DFT results

Q: What does DFT-r2SCAN give for a neutral Ga vacancy in ThIrGa (P-62m)?
A: The vacancy-induced change in total magnetic moment is 0.00 μ_B.

Task: estimate the DFT-r2SCAN result for a neutral tellurium vacancy (V_Te) in AgCuHgSnTe₄ (No. 82).
Answer: vacancy-induced change in total magnetic moment 0.00 μ_B

Q: What does DFT-r2SCAN give for a neutral magnesium vacancy (V_Mg) in Sc₃Mg₃Pt₂ (No. 123)?
A: The vacancy-induced change in total magnetic moment is 0.00 μ_B.

Task: estimate the DFT-r2SCAN result for a neutral K vacancy in KAuHg (Pnma).
Answer: vacancy-induced change in total magnetic moment 0.00 μ_B

Q: What does DFT-r2SCAN give for a neutral oxygen vacancy (V_O) in K₃IrO₄ (No. 139)?
A: The vacancy-induced change in total magnetic moment is 0.00 μ_B.

Q: What does DFT-r2SCAN give for a neutral iron vacancy (V_Fe) in Fe₈Co₂Ga (No. 12)?
A: The vacancy-induced change in total magnetic moment is -2.29 μ_B.

Q: What does DFT-r2SCAN give for a neutral nitrogen vacancy (V_N) in SrHf₄N₆ (No. 12)?
A: The vacancy-induced change in total magnetic moment is 0.00 μ_B.

Q: What does r2SCAN+rVV10 give for a neutral bismuth vacancy (V_Bi) in BiCuOS (No. 129) (remark: unsure)?
A: The vacancy-induced change in total magnetic moment is 0.00 μ_B.

Q: What does r2SCAN+U give for a neutral vanadium vacancy (Vac_V) in VO (No. 59)?
A: The vacancy-induced change in total magnetic moment is 2.14 μ_B.

Q: What does DFT-r2SCAN give for a neutral oxygen vacancy (V_O) in MgZr₂O₅ (No. 63)?
A: The vacancy-induced change in total magnetic moment is 0.00 μ_B.

Q: What does DFT-r2SCAN give for a neutral nitrogen vacancy (V_N) in MgTiN₂ (No. 166)?
A: The vacancy-induced change in total magnetic moment is 0.00 μ_B.

Q: What does DFT-r2SCAN give for a neutral gold vacancy (V_Au) in BaAu₂Ge₂ (No. 139)?
A: The vacancy-induced change in total magnetic moment is 0.00 μ_B.